DFT results

When tetragonal Nb$_3$Mo (No. 123) is calculated with r²SCAN, the field gradient Vzz (Mo) is 0.33 ×10²¹ V/m², the field gradient's asymmetry (Mo) is 0.00, the quadrupole coupling size (Mo) is 0.177 MHz and the highest NQR line (Mo) is 0.053 MHz.

We ran r2SCAN+U on MnCrF5 (C2/c) and found that its net magnetic moment is 1.14 μB/atom.

When rhombohedral Li$_8$HfO$_6$ (No. 148) is calculated with r²SCAN, the formation energy is -2.40 eV/atom.

When orthorhombic La$_2$Sc$_3$Si$_4$ (No. 62) is calculated with r²SCAN, the nearest neighbours (Si–Si) is 2.52 Å, the nearest neighbours (Sc–Si) is 2.76 Å and the nearest neighbours (La–Si) is 3.06 Å.